Computed values

Q: What does DFT (PBEsol) give for Co2Pd3Si10 (space group I4/mmm) (+1.6% biaxial strain in the (001) plane)?
A: The relative change in the (001) interplanar spacing is -2.313 %.

Task: estimate the DFT (PBE) result for Ba2FeNbO6 (space group P4/mmm) (+3% isotropic strain within the (001) plane).
Answer: relative change in the (001) interplanar spacing -3.042 %

Q: What does DFT (PBEsol) give for ordered InP0.5As0.5 (space group P-4m2) (-0.5% isotropic strain within the (001) plane)?
A: The relative change in the (001) interplanar spacing is 0.558 %.

Task: estimate the DFT (r2SCAN) result for AuTlSe2 (space group I-4m2) (-0.5% isotropic strain within the (001) plane).
Answer: relative change in the (001) interplanar spacing 0.637 %

Q: What does PBE+D3(BJ) give for Fe4AsPCl2 (space group P4mm) (+1% isotropic strain within the (001) plane)?
A: The relative change in the (001) interplanar spacing is -0.755 %.

Q: What does DFT (PBEsol) give for CoPt2NiAl4 (space group I4mm) (-2% isotropic strain within the (001) plane)?
A: The relative change in the (001) interplanar spacing is 3.317 %.

Task: estimate the DFT (PBE) result for Fe2Ni (space group I4/mmm) (+1.6% isotropic strain within the (001) plane).
Answer: relative change in the (001) interplanar spacing -1.474 %

Task: estimate the DFT (PBEsol) result for Fe9PtPd2 (space group P4/mmm) (-0.5% isotropic strain within the (001) plane).
Answer: relative change in the (001) interplanar spacing 0.882 %

Q: What does DFT (PBE) give for HgMnTe2 (space group P-4m2) (+0.75% isotropic strain within the (001) plane)?
A: The relative change in the (001) interplanar spacing is -1.025 %.

Task: estimate the DFT (r2SCAN) result for Si2CGe (space group I-42d) (-1% isotropic strain within the (001) plane).
Answer: relative change in the (001) interplanar spacing 0.745 %

Task: estimate the DFT (PBEsol) result for MgTaNbO6 (space group P-421m) (-2.4% isotropic strain within the (001) plane).
Answer: relative change in the (001) interplanar spacing 1.690 %

Task: estimate the DFT (PBE) result for Na4AsBr (space group I4/mmm) (-3% isotropic strain within the (001) plane).
Answer: relative change in the (001) interplanar spacing 0.706 %

Task: estimate the DFT (r2SCAN) result for ordered Hf0.25Ti0.25Zr0.5O2 (space group I-42m) (+2.25% isotropic strain within the (001) plane).
Answer: relative change in the (001) interplanar spacing -1.308 %

Task: estimate the DFT (PBEsol) result for SrBaRhO4 (space group I4mm) (+1.2% isotropic strain within the (001) plane).
Answer: relative change in the (001) interplanar spacing -0.740 %

Q: What does DFT (PBE) give for HfZrNbN3 (space group I4mm) (-0.8% isotropic strain within the (001) plane)?
A: The relative change in the (001) interplanar spacing is 0.371 %.

Q: What does rev-vdW-DF2 give for Ni11Ge2Se4 (space group P4mm) (-1.2% biaxial strain in the (001) plane)?
A: The relative change in the (001) interplanar spacing is 1.151 %.